Simulation summary

Task: estimate the DFT (LDA) result for Co2ZnZr2 (space group C2/m, monoclinic).
Answer: density of states within about 0.4 eV of the Fermi level 0.918 states/eV per atom

Task: estimate the DFT-PBEsol result for Al3Co6CuW2 (space group I4mm, tetragonal).
Answer: density of states within about 0.4 eV of the Fermi level 0.770 states/eV per atom, shear modulus (Hill average) 124.6 GPa, Young's modulus (Hill average) 316.6 GPa, highest zone-centre vibration of the computed cell 423.2 cm⁻¹, energy of mixing from WCo3Al2 and WCo3Cu2 in the P4/mmm structure -6.293 meV/atom and Poisson's ratio (Hill average) 0.270

Q: What does LAK give for ordered ZrS0.5Te1.5 (space group Cm, monoclinic)?
A: The density of states within about 0.4 eV of the Fermi level is 0.172 states/eV per atom.

Task: estimate the r²SCAN+SOC result for Pt4Si3Ge (space group Pm).
Answer: density of states within about 0.4 eV of the Fermi level 0.242 states/eV per atom and energy of mixing from PtSi and PtGe in the Pnma structure 4.267 meV/atom

Task: estimate the DFT (r2SCAN) result for AuCuLa10 (space group I4/mmm, tetragonal).
Answer: density of states within about 0.4 eV of the Fermi level 1.367 states/eV per atom

Q: What does hybrid DFT (HSE06) give for Ga4AlInN2As4 (space group P1)?
A: The density of states within about 0.4 eV of the Fermi level is 0.024 states/eV per atom and the energy of mixing from Ga2AlNAs2 and Ga2InNAs2 in the Cm structure is 6.303 meV/atom.

Task: estimate the hybrid DFT (HSE06) result for RuAl2 (space group P4/mmm).
Answer: density of states within about 0.4 eV of the Fermi level 0.286 states/eV per atom and highest zone-centre vibration of the computed cell 411.3 cm⁻¹

Q: What does WC give for C6HfMoSi4 (space group Pmm2, orthorhombic)?
A: The density of states within about 0.4 eV of the Fermi level is 0.189 states/eV per atom.

Q: What does LDA (VWN) give for InSb (space group Cmcm) (+3.6% biaxial strain in the (010) plane)?
A: The density of states within about 0.4 eV of the Fermi level is 0.459 states/eV per atom.

Task: estimate the DFT (LDA) result for Ta4NbBi (space group Amm2).
Answer: density of states within about 0.4 eV of the Fermi level 0.758 states/eV per atom

Task: estimate the DFT (r2SCAN) result for ordered Hf2Te0.5S0.5 (space group Amm2, orthorhombic).
Answer: density of states within about 0.4 eV of the Fermi level 0.382 states/eV per atom and highest zone-centre vibration of the computed cell 314.6 cm⁻¹

Task: estimate the r²SCAN+SOC result for ordered SrCdSi0.25Ge0.75 (space group I4mm, tetragonal).
Answer: density of states within about 0.4 eV of the Fermi level 0.199 states/eV per atom

Task: estimate the optB86b-vdW result for VCrNi10 (space group C2/m).
Answer: density of states within about 0.4 eV of the Fermi level 1.315 states/eV per atom, spin polarisation near the Fermi level 8.91 % and largest spin moment on one atom 1.256 μB

Q: What does optB88-vdW give for ordered BaZn0.5Cd1.5AlSi (space group C2, monoclinic)?
A: The density of states within about 0.4 eV of the Fermi level is 0.314 states/eV per atom.

Task: estimate the LAK result for Nb6RuAlC4 (space group P-6m2).
Answer: density of states within about 0.4 eV of the Fermi level 0.432 states/eV per atom

Task: estimate the DFT (r2SCAN) result for Ga2InPd3Rh3Zn3 (space group Cmm2, orthorhombic) (pressure: 4 GPa).
Answer: density of states within about 0.4 eV of the Fermi level 0.320 states/eV per atom